First-principles data

Task: estimate the transition-state theory on PBEsol with r2SCAN+rVV10's prefactor result for a lone Mn adatom at a square-microfaceted A step on Al(111) (remark: the same calculation in r2SCAN+rVV10 missed its lab check on barriers; the adatom is metastable, as it's lower once it enters or rearranges the surface).
Answer: jump rate per path parallel to the step at its foot, 25 °C 8800 s⁻¹, jump rate per path parallel to the step at its foot, 100 °C 480000 s⁻¹, jump rate per path parallel to the step at its foot, 250 °C 4.5e+07 s⁻¹ and jump rate per path parallel to the step at its foot, 400 °C 5.6e+08 s⁻¹

Task: estimate the transition-state theory on r2SCAN+rVV10 result for a lone Pt adatom at a square-microfaceted A step on Cu(111) (remark: this method missed its lab check on barriers; the adatom is metastable, as it's lower once it enters or rearranges the surface).
Answer: jump rate per path parallel to the step at its foot, 25 °C 4000 s⁻¹, jump rate per path parallel to the step at its foot, 100 °C 240000 s⁻¹, jump rate per path parallel to the step at its foot, 250 °C 2.5e+07 s⁻¹ and jump rate per path parallel to the step at its foot, 400 °C 3.3e+08 s⁻¹